Computed values

PBE predicts that orthorhombic K5PS4Cl2 (space group Amm2, no. 38) has a mean electron mass of 0.50 electron masses.
mBJ gives orthorhombic MnPbO4 (space group Cmmm, no. 65) a mean electron mass of 0.24 electron masses.
PBE predicts that rhombohedral ordered Mg0.5Cd0.5S (space group R3m, no. 160) ((0001) in-plane biaxial strain of -1%) has a mean electron mass of 0.20 electron masses.
r2SCAN gives 4H-SiC (space group P63mc, no. 186) ((0001) in-plane biaxial strain of -2.4%) a mean electron mass of 0.34 electron masses. When unstrained SiC (4H, P63mc) is measured, the electron mass is 0.36 m_e (300 K).
LDA predicts that orthorhombic ordered InP0.75As0.25 (space group Amm2, no. 38) (remark: doubtful: the gap is so narrow that the bands may be inverted) has a mean electron mass of 0.02 electron masses.
PBE predicts that monoclinic Ge2SiN4 (space group Cc, no. 9) ((010) in-plane biaxial strain of -4.5%) has a mean electron mass of 0.34 electron masses.
r2SCAN predicts that InGaAlP3 (space group Cm) (+1.5% biaxial strain in the (100) plane) has a mean electron mass of 0.14 electron masses.
LDA predicts that monoclinic ordered Sc0.5In0.25Al0.25N (space group P2/m, no. 10) has a mean electron mass of 0.51 electron masses.
r2SCAN predicts that orthorhombic Zn3SSe2 (space group Cmc21, no. 36) ((100) in-plane biaxial strain of -3%) has a mean electron mass of 0.15 electron masses.
SCAN gives orthorhombic ordered SrHf0.5Ti0.5O3 (space group Pmm2, no. 25) ((001) in-plane biaxial strain of +1.5%) a mean electron mass of 1.16 electron masses.
r2SCAN+SOC gives BeLa2Sb2Te (space group P-6m2) (at 3 GPa) a mean electron mass of 0.52 electron masses.
WC gives rhombohedral Li4NCl (space group R-3m, no. 166) ((0001) in-plane biaxial strain of -1%) a mean electron mass of 0.42 electron masses.
PBEsol+U predicts that trigonal LaTiAsO6 (space group P312, no. 149) has a mean electron mass of 0.75 electron masses.
PBE predicts that cubic ordered Sc0.75In0.25N (space group P-43m, no. 215) (+1% biaxial strain parallel to (111), zero out-of-plane strain) has a mean electron mass of 0.31 electron masses.
PBEsol gives LiLaSb2O7 (space group I-4m2) (-4.5% biaxial strain in the (001) plane) a mean electron mass of 0.27 electron masses.
r2SCAN predicts that trigonal BaMg2P2 (space group P-3m1, no. 164) ((0001) in-plane biaxial strain of +2.25%) has a mean electron mass of 0.40 electron masses.
PBEsol gives ZrHf3O8 (space group Cm) a mean electron mass of 3.28 electron masses.
PBE gives InAl5P3As3 (space group Cm) (remark: doubtful) a mean electron mass of 0.35 electron masses.
rev-vdW-DF2 predicts that tetragonal TeBr2 (space group P42/mnm, no. 136) has a mean electron mass of 0.35 electron masses.
r2SCAN predicts that rhombohedral ordered Cd0.4Mg0.6S0.6Se0.4 (space group R3m, no. 160) has a mean electron mass of 0.21 electron masses.
PBEsol gives BaIn2HfO6 (space group P4/mmm) a mean electron mass of 0.44 electron masses.
PBE predicts that monoclinic SnWO5 (space group Pm, no. 6) (under uniaxial strain of -3.6% in the [001] direction, other dimensions fixed) (remark: doubtful) has a mean electron mass of 0.53 electron masses.
r2SCAN+D3(BJ)-ATM predicts that Ruddlesden-Popper Ba3Zr2S7 (space group I4/mmm, no. 139) ((001) in-plane biaxial strain of -1.6%) has a mean electron mass of 0.25 electron masses.
PBE gives cubic La2Zr2O7 (space group Fd-3m, no. 227) (under uniaxial strain of +1.5% in the [001] direction) a mean electron mass of 1.01 electron masses.
PBEsol+D3(BJ) gives rhombohedral ordered In0.75Ga0.25P (space group R3m, no. 160) ((0001) in-plane biaxial strain of -1.6%) a mean electron mass of 0.09 electron masses.
r2SCAN gives monoclinic ordered Cd0.25Mg0.5Zn0.25S0.75Se0.25 (space group Cm, no. 8) ((001) in-plane biaxial strain of -1.2%) a mean electron mass of 0.22 electron masses.
TPSS gives rhombohedral YInN2 (space group R-3m, no. 166) (at the lattice parameters of ScInN2) a mean electron mass of 0.52 electron masses.
LDA gives tetragonal ordered Ag3CrO4Br0.5Cl0.5 (space group P4mm, no. 99) a mean electron mass of 1.75 electron masses.
RPBE gives Pb2HgSTe2 (space group P3m1) a mean electron mass of 0.09 electron masses.
rev-vdW-DF2 predicts that orthorhombic WO2Br2 (space group Pmma, no. 51) (remark: doubtful) has a mean electron mass of 0.38 electron masses.
PBE gives SrPbTi2O6 (space group P4mm) a mean electron mass of 0.70 electron masses.
PBEsol gives Cd5S4Se (space group Imm2) a mean electron mass of 0.10 electron masses.